DFT results

PET-OMAD-S (machine-learned potential) run on (10-11)-oriented Ag₄Au surface in R-3m, rhombohedral, 9.9 Å thick film finished: specific surface energy = 1.2 J m⁻²
PET-MAD-S 1.6 (machine-learned potential) run on BaScP in P4/nmm, (101) surface, 7.8 Å film finished: specific surface energy = 0.9 J m⁻²
r2SCAN run on (100)-oriented Ga₂Mo₂Ti surface in P4/mbm, tetragonal, 16.7 Å thick film finished: specific surface energy = 2.8 J m⁻²
r2SCAN+D3(BJ) run on (010)-oriented BiCaO₃ surface in P2₁/c, monoclinic, 6.0 Å thick film finished: specific surface energy = 1.0 J m⁻²
SevenNet-l3i5 (machine-learned potential) run on (100)-oriented MgK₂GeS₄ surface in C2, monoclinic, 7.1 Å thick film finished: specific surface energy = 0.1 J m⁻²
r2SCAN run on SrCuBi in P63/mmc, (11-20) surface, 6.9 Å film finished: specific surface energy = 0.8 J m⁻²
PET-OMat-S (machine-learned potential) run on VPd in P4/nmm, (100) surface, 9.2 Å film finished: specific surface energy = 1.9 J m⁻²
PBEsol run on (110)-oriented TiTe₄ surface in P4/mcc, tetragonal, 9.1 Å thick film finished: specific surface energy = 0.2 J m⁻²
r2SCAN run on (100)-oriented TaAsO₅ surface in P4/n, tetragonal, 6.6 Å thick film finished: specific surface energy = 1.1 J m⁻²
r2SCAN+SOC run on Cd2Hg2STe3 in R3m, (11-20) surface, 11.2 Å film (remark: doubtful: it includes the strain energy of another functional's geometry) finished: specific surface energy = 0.2 J m⁻²
optB88-vdW run on CaPdAuAg in I-4m2, (100) surface, 6.3 Å film (remark: doubtful: it includes the strain energy of another functional's geometry) finished: specific surface energy = 1.1 J m⁻²
PET-OMAD-S (machine-learned potential) run on (010)-oriented ordered Ga₀.₅Al₀.₅As₀.₅Sb₀.₅ surface in Pmc2₁, orthorhombic, 7.2 Å thick film finished: specific surface energy = 0.5 J m⁻²